Calculations on a niobium-on-zirconium substitution complexed with a lanthanum-on-zirconium substitution (NbZr–LaZr) in monoclinic zirconium oxide (charge +1, spin 1/2, about C1 symmetry, nucleus: Zr with 7 O at 2.01 to 2.50 Å, 2.21 Å from the atom with the most spin) with DD-PBE0 on HSE06 geometries (remark: a lower, rearranged state exists; the isotropic part lacks core polarization) yield an anisotropic component (A∥ − A<sub>iso</sub>)/2 of the ⁹¹Zr hyperfine tensor of -1.01 MHz.
Calculations on a missing silicon atom complexed with a missing oxygen atom (VSi–VO) in tetragonal zirconium orthosilicate (ZrSiO<sub>4</sub>) (space group I4<sub>1</sub>/amd, no. 141) (charge -3, spin 1/2, about Cs symmetry, nucleus: Zr with 7 O at 2.00 to 2.36 Å, 3.71 Å from the atom with the most spin) with DFT-HSE06 (remark: hardly checked against measurements for such a metal; the orbital term is left out, and may be large; the isotropic part lacks core polarization) yield an anisotropic component (A∥ − A<sub>iso</sub>)/2 of the ⁹¹Zr hyperfine tensor of -7.72 MHz.
Calculations on a strontium-on-hafnium substitution (SrHf) in hafnium zirconate (HfZrO<sub>4</sub>) (space group Pc, no. 7) (polar orthorhombic phase, Hf and Zr in alternate (001) planes, charge -1, spin 1/2, about C1 symmetry, nucleus: Zr with 7 O at 2.03 to 2.29 Å, 4.01 Å from the atom with the most spin) with PBEsol on HSE06 geometries (remark: this charge is never the stable one; the isotropic part lacks core polarization) yield an anisotropic component (A∥ − A<sub>iso</sub>)/2 of the ⁹¹Zr hyperfine tensor of -5.97 MHz.
With PBEsol on HSE06 geometries, we obtain for a zirconium-on-hafnium substitution complexed with a titanium-on-hafnium substitution (ZrHf–TiHf) in baddeleyite-type hafnium dioxide (charge +1, spin 1/2, about C1 symmetry, nucleus: Zr with 7 O at 2.03 to 2.24 Å, part of the defect, 2.24 Å from the atom with the most spin) (remark: hardly checked against measurements for such a metal; the isotropic part lacks core polarization) an anisotropic component (A∥ − A<sub>iso</sub>)/2 of the ⁹¹Zr hyperfine tensor of 0.20 MHz.
With DFT-HSE06, we obtain for Be on Al's site next to Zr on Al's site in wurtzite AlN (space group P63mc) (charge +1, spin 1/2, about C1 symmetry, nucleus: Zr with 5 N at 2.02 to 2.90 Å, part of the defect, 3.79 Å from the atom with the most spin) (remark: the isotropic part lacks core polarization) an anisotropic component (A∥ − A<sub>iso</sub>)/2 of the ⁹¹Zr hyperfine tensor of -0.20 MHz.